Computed values

[r²SCAN ΔSCF] amorphous In-Ga-Zn oxide (In:Ga:Zn = 1:1:4), O atom (neighbours Ga at 1.81 Å (which has 4 O), Zn at 1.95 Å (4 O), Zn at 1.95 Å (4 O)), defect-free, quenched sample 5 (remark: not checked against measurements; a learned potential made the glass): XPS chemical shift ΔEb of the O 1s level relative to its mean in the defect-free film = -0.35 eV
[r²SCAN ΔSCF] amorphous Ga-Zn oxide (Ga:Zn = 1:2), O atom (neighbours Ga at 1.83 Å (which has 4 O), Zn at 1.91 Å (4 O), Zn at 1.95 Å (4 O); 3.77 Å from the defect) at an O vacancy holding one H (charge -1; as H on metal; the missing O was bonded to 4 Zn; nearest metals Zn at 1.8 Å, Zn at 1.8 Å, Zn at 2.0 Å, Zn at 2.2 Å and Ga at 3.1 Å) (remark: not checked against measurements; a learned potential made the glass; it may ionize in a larger cell; metals trap two of the electrons, and in HSE06 such forms are almost never as stable as charge +1; without the cell's charged background, about 0.2 eV higher per unit of positive charge): XPS chemical shift ΔEb of the O 1s level relative to its mean in the defect-free film = -0.66 eV
[LAK ΔSCF on r²SCAN geometries] amorphous In-Zn oxide (In:Zn = 2:1), O atom (of a hydroxyl; neighbours Zn at 2.05 Å (which has 4 O), In at 2.13 Å (6 O), In at 2.26 Å (5 O); H at 0.983 Å; 0.98 Å from the defect) at interstitial H (charge -1; as a hydroxyl; nearest metals In at 2.4 Å, In at 2.5 Å, Zn at 2.6 Å, In at 2.7 Å and In at 2.8 Å) (remark: a learned potential made the glass; it may ionize in a larger cell; metals trap two of the electrons, and in HSE06 such forms are almost never as stable as charge +1; includes a lasting rearrangement of the glass; without the cell's charged background, about 0.2 eV higher per unit of positive charge): XPS chemical shift ΔEb of the O 1s level relative to its mean in the defect-free film = 1.37 eV
[r²SCAN ΔSCF on HSE06 geometries] SiO2 layer on the (111) surface of silicon, O atom (bonded to 2 Si at 1.62 to 1.66 Å with an angle of 136°; 3.6 Å from the defect's centre; 0.5 Å into the amorphous SiO2 from the interface) at a Si dangling bond (backed by three Si, a centre of the Pb family) (charge 0; spin moment 1 μB; 1.1 Å into the Si from the interface) in a stack (remark: atoms' shifts narrowly missed their lab check; one small model of the interface; the mean of any spin-split line): O 1s XPS peak shift toward higher binding energy from the average position inside the amorphous SiO2 before the defect is introduced = -1.10 eV
[r²SCAN ΔSCF] a-InGaZnO (In:Ga:Zn = 2:1:3), O atom (neighbours Ga at 1.91 Å (which has 4 O), Zn at 2.10 Å (4 O), Zn at 2.17 Å (4 O), In at 2.26 Å (5 O); 2.95 Å from the defect) at interstitial H (charge -1; as H on metal; nearest metals Zn at 1.7 Å, Zn at 1.8 Å, Zn at 1.9 Å, Ga at 3.5 Å and In at 3.5 Å) (remark: not checked against measurements; a learned potential made the glass; usually not the lowest form at this charge; includes a lasting rearrangement of the glass; without the cell's charged background, about 0.2 eV higher per unit of positive charge): XPS chemical shift ΔEb of the O 1s level relative to its mean in the defect-free film = 0.42 eV
[HSE06 ΔSCF on r²SCAN geometries] a-InGaZnO (In:Ga:Zn = 1:4:1), O atom (neighbours Ga at 1.81 Å (which has 4 O), Ga at 1.82 Å (4 O), Zn at 2.03 Å (5 O)), quenched structure 3, no defects (remark: not checked against measurements; a learned potential made the glass): XPS chemical shift ΔEb of the O 1s level relative to its mean in the defect-free film = 0.18 eV
[r²SCAN ΔSCF] a-In-Zn-O (cation ratio In:Zn = 5:1), O atom (neighbours In at 2.11 Å (which has 5 O), In at 2.12 Å (5 O), In at 2.23 Å (6 O), In at 2.27 Å (6 O); 3.8 Å from the defect) at an O vacancy (charge +2; the missing O was bonded to 3 In; nearest metals In at 1.9 Å, In at 2.1 Å, In at 3.0 Å, In at 3.6 Å and In at 3.7 Å) (remark: not checked against measurements; a learned potential made the glass; includes a lasting rearrangement of the glass; without the cell's charged background, about 0.2 eV higher per unit of positive charge): XPS chemical shift ΔEb of the O 1s level relative to its mean in the defect-free film = -0.10 eV
[r²SCAN ΔSCF on r²SCAN+rVV10 geometries] clean Ge(100)-p(2×2) surface with asymmetric dimers, O atom (bonded to Mo) of intact adsorbed MoOCl4, coverage = 0.78/nm2 (remark: not checked against measurements; at best metastable, as a reacted form is lower; less sure, as electrons probably drifted into a level that the hole pulls down): O 1s BE shift (reference: O attached to Mo in MoOCl4 vapor) = -2.55 eV, final-state term of ΔBE(O 1s) vs. gas-phase MoOCl4 (reference O bonded to Mo) = -1.66 eV
[r²SCAN ΔSCF] amorphous In-Zn oxide (In:Zn = 1:1), O atom (neighbours Zn at 1.90 Å (which has 4 O), Zn at 1.99 Å (5 O), In at 2.03 Å (4 O); 3.15 Å from the defect) at an O vacancy holding one H (charge +1; as H on metal; the missing O was bonded to 1 In and 2 Zn; nearest metals Zn at 1.8 Å, Zn at 1.9 Å, In at 2.4 Å, In at 3.4 Å and Zn at 3.5 Å) (remark: not checked against measurements; a learned potential made the glass; without the cell's charged background, about 0.2 eV higher per unit of positive charge): XPS chemical shift ΔEb of the O 1s level relative to its mean in the defect-free film = -0.08 eV
[PBEsol ΔSCF on HSE06 geometries] layer of (100)-oriented o-Hf0.5Zr0.5O2 with an amorphous SiO2 underlayer, O atom (bonded to 1 Si at 1.73 Å, 1 Zr at 2.14 Å and 1 Hf at 2.14 Å; 5.4 Å from the defect's centre; 0.3 Å into the amorphous SiO2 from the interface) at interstitial H (charge -1; 0.4 Å into the amorphous SiO2 from the interface) in a stack (remark: atoms' shifts narrowly missed their lab check; one small model of the interface; the alloy is an ordered stand-in; includes this model's interface dipole): ΔBE O 1s vs. the mean reference line in pristine orthorhombic Hf0.5Zr0.5O2 = -0.23 eV, initial-state component of the O 1s BE shift with respect to the mean line in undefected orthorhombic Hf0.5Zr0.5O2 = -0.69 eV, O 1s core-level shift due to final-state effects, taking as reference the mean line inside the defect-free orthorhombic Hf0.5Zr0.5O2 film = 0.46 eV
[HSE06 ΔSCF] HfO2/nitrided SiO2 on Si(001), O atom (bonded to 2 Si at 1.64 to 1.65 Å with an angle of 142°; 2.0 Å from the defect's centre; at the Si/SiO2 interface at the channel's upper face) at a Si dangling bond (backed by two Si and one O) with added F (charge 0; 0.2 Å into the amorphous SiO2 from the Si/SiO2 interface at the channel's upper face) in a stack (remark: atoms' shifts narrowly missed their lab check; one small model of the interface): O 1s XPS peak shift on the binding-energy scale, measured from the mean position inside the defect-free amorphous SiO2 covering the top of the channel = -0.68 eV
[r²SCAN ΔSCF] a-In-Ga-O (cation ratio In:Ga = 2:1), O atom (neighbours In at 2.08 Å (which has 5 O), In at 2.13 Å (6 O), In at 2.27 Å (6 O), In at 2.47 Å (7 O)), quenched structure 8, no defects (remark: not checked against measurements; a learned potential made the glass): XPS chemical shift ΔEb of the O 1s level relative to its mean in the defect-free film = -0.13 eV
[LAK ΔSCF on r²SCAN geometries] orthorhombic-phase Hf0.5Zr0.5O2 with TiN(111) top and bottom electrodes and 5.6 O atoms added per nm², O atom (bonded to 1 Al at 1.78 Å, 1 Hf at 2.10 Å and 1 Zr at 2.22 Å; bonded to the added Al; 3.7 Å into the orthorhombic Hf0.5Zr0.5O2 from the electrode's outer plane that the polarization points away from) at Al on Zr's site (3.1 Å into the orthorhombic Hf0.5Zr0.5O2 from the electrode's outer plane that the polarization points away from) in a stack (remark: atoms' shifts narrowly missed their lab check; one small model of the interface; the oxide has a head-to-head domain wall): O 1s core-level shift relative to the same atom in the defect-free structure = 0.04 eV
[HSE06 ΔSCF on r²SCAN geometries] amorphous In-Ga oxide (In:Ga = 3:1), O atom (neighbours In at 2.07 Å (which has 5 O), In at 2.13 Å (6 O), In at 2.14 Å (5 O)), defect-free, quenched sample 8 (remark: not checked against measurements; a learned potential made the glass): XPS chemical shift ΔEb of the O 1s level relative to its mean in the defect-free film = -0.26 eV
[HSE06 ΔSCF] Si4O5N2 layer on the (001) surface of silicon, O atom (bonded to 2 Si at 1.60 to 1.72 Å with an angle of 149°; 2.4 Å from the defect's centre; 0.2 Å into the Si from the interface) at interstitial H (charge -1; 0.1 Å into the amorphous Si4O5N2 from the interface) in a stack (remark: atoms' shifts narrowly missed their lab check; one small model of the interface; includes this model's interface dipole): O 1s XPS peak shift toward higher binding energy from the average position inside the amorphous Si4O5N2 before the defect is introduced = -1.58 eV
[r²SCAN ΔSCF] a-Ga-Zn-O (cation ratio Ga:Zn = 2:1), O atom (neighbours Ga at 1.79 Å (which has 4 O), Ga at 1.88 Å (4 O), Ga at 1.98 Å (3 O); 3.05 Å from the defect) at an O vacancy holding one H (charge -1; as H on metal; the missing O was bonded to 3 Ga; nearest metals Ga at 1.5 Å, Ga at 1.7 Å, Ga at 2.1 Å, Zn at 3.6 Å and Ga at 3.6 Å) (remark: not checked against measurements; a learned potential made the glass; metals trap two of the electrons; without the cell's charged background, about 0.2 eV higher per unit of positive charge): XPS chemical shift ΔEb of the O 1s level relative to its mean in the defect-free film = -0.14 eV